Computed values

non-crystalline InGaZnO₄ formed by cooling at 270 kelvin per picosecond, O atom (bonded to 2 In and 1 Zn; 2.88 Å from the defect) at interstitial H (charge -1; as H on metal; nearest metals Ga at 1.7 Å, In at 2.0 Å, In at 2.7 Å, Ga at 3.1 Å and Ga at 3.1 Å) by DFT (r2SCAN) (remark: not checked against measurements; a learned potential made the glass; usually not the lowest form at this charge; without the cell's charged background, about 0.2 eV higher per unit of positive charge; with the core hole its sign may differ) => initial-state O 1s binding energy relative to the average for oxygen in the defect-free film -0.74 eV, initial-state O 1s core-level binding energy shift relative to the same atom in the defect-free structure -0.23 eV